We ran r2SCAN+rVV10 on hexagonal ZnS(10-10) [4H polytype] with a PbSe(111) overlayer and found that its interface separation energy is 0.35 J m-2, its shortest distance across the interface is 2.40 Å and its dipole potential step across the interface is -1.01 eV.

When Ni(111) deposited on thortveitite-type Y2Si2O7(111) is calculated with r2SCAN+rVV10 (remark: this method failed a lab check: a work of adhesion's change between two substrates), the work of interfacial separation per unit area is 0.99 J m-2, the interfacial work of adhesion (bounded above by 2γ of the metal) is 0.99 J m-2 and the equilibrium contact angle is 127 degrees.

We ran r2SCAN+rVV10 on CuPd(110) on MoO2(100) (tugarinovite structure) and found that its work of interfacial separation per unit area is 1.67 J m-2, its interfacial work of adhesion (bounded above by 2γ of the metal) is 1.67 J m-2, its equilibrium contact angle is 98 degrees and its interface spacing is 1.85 Å.

When K2Te(111) with a Ba2HfS4(001) overlayer is calculated with r2SCAN+rVV10, the interface separation energy is 0.39 J m-2, the shortest distance across the interface is 2.97 Å and the dipole potential step across the interface is 0.98 eV.

When Mo(110) on CaMoO4(112) (scheelite structure) is calculated with r2SCAN+rVV10 (remark: this method failed a lab check: a work of adhesion's change between two substrates), the work of interfacial separation per unit area is 1.41 J m-2, the interfacial work of adhesion (bounded above by 2γ of the metal) is 1.41 J m-2 and the equilibrium contact angle is 125 degrees.

We ran r2SCAN+rVV10 on Ag(111) deposited on orthorhombic perovskite-type NaTaO3(120) (remark: this method failed a lab check: a work of adhesion's change between two substrates) and found that its work of interfacial separation per unit area is 0.44 J m-2, its interfacial work of adhesion (bounded above by 2γ of the metal) is 0.44 J m-2 and its equilibrium contact angle is 130 degrees.

When InGaAs2(001) [zincblende (100)] with an Ir(100) overlayer is calculated with r2SCAN+rVV10 (remark: this method failed a lab check: work of separation), the interface separation energy is 3.08 J m-2.

We ran r2SCAN+rVV10 on TeO2(110) with a hexagonal ZnS(0001)A overlayer and found that its interface separation energy is 0.95 J m-2, its shortest distance across the interface is 1.89 Å and its dipole potential step across the interface is -0.03 eV.

When Mo(110) with a TaAs(101) overlayer is calculated with r2SCAN+rVV10, the interface separation energy is 4.42 J m-2, the shortest distance across the interface is 2.50 Å and the ΔΦ (TaAs relative to Mo) is 0.00 eV.

We ran r2SCAN+rVV10 on HfSe2(0001) with an In2Si2O7(110) overlayer and found that its interface separation energy is 0.36 J m-2, its shortest distance across the interface is 2.96 Å and its dipole potential step across the interface is 0.70 eV.

When MgAl2C2(10-11) with a monoclinic BiVO4(11-1) overlayer is calculated with r2SCAN+rVV10, the interface separation energy is 1.33 J m-2, the shortest distance across the interface is 1.81 Å and the dipole potential step across the interface is -0.05 eV.

We ran r2SCAN+rVV10 on SrS(100) with a CdCN2(01-12) overlayer and found that its interface separation energy is 0.55 J m-2, its shortest distance across the interface is 2.63 Å and its dipole potential step across the interface is 0.28 eV.